Computed values

## H2Se2TeTh2 (space group R-3m)
r2SCAN results
E_g (r2SCAN, no SOC): 2.52 eV

## chervetite (lead(II) pyrovanadate)
r2SCAN results
E_g (r2SCAN, no SOC): 3.15 eV

## Cl5Na (space group Cm)
r2SCAN results
E_g (r2SCAN, no SOC): 2.02 eV

## CsPS2Se (space group Immm)
r2SCAN results
E_g (r2SCAN, no SOC): 1.78 eV